Q: What does WC give for InAl2PAs2 in P3m1 (uniaxial [1-100] strain of -2.25%, laterally clamped)?
A: The calculated smallest direct gap is 0.863 eV.

In the lab, BP (F-43m) shows a Debye temperature of 985 K.
Task: estimate the PET-OMAD-S (machine-learned potential) result for wurtzite boron phosphide.
Answer: transverse sound velocity vt of the polycrystalline aggregate 6.769 km/s and ΘD (elastic) 981.0 K

When RuSi (phase not stated) is measured, the formation enthalpy is -84.5 kJ/mol (298 K).
Task: estimate the MS2 result for CsCl-type ruthenium monosilicide.
Answer: formation enthalpy -0.58 eV per atom

Task: estimate the LDA result for HfSiO in P4/nmm.
Answer: calculated bandgap 0.00 eV

Q: What does PBEsol+D3(BJ) give for Na2Li in I4/mcm?
A: The cell volume per atom is 28.7 Å3/atom.

Task: estimate the PBEsol result for Sc3PbS4 in Pm-3m.
Answer: volumetric mass density 5.041 g cm⁻³, mean nearest-neighbour distance 2.685 Å, lattice parameter a 5.371 Å, mean bond length at the Sc site for 6-fold coordination 2.685 Å and mean bond length at the Pb site for 6-fold coordination 2.685 Å

Task: estimate the PET-OMat-S (machine-learned potential) result for Ti3CN2 in I4/mmm.
Answer: formation enthalpy -1.51 eV per atom

Q: What does LDA give for NaMgAs in P4/nmm ((001)-plane biaxial strain: -1%)?
A: The conduction-band effective mass is 0.12 m_e.